GGA-PBE run on TaTi3Si4 [Fmmm] finished: average bond length from Ta to its 12 closest atoms = 2.785 Å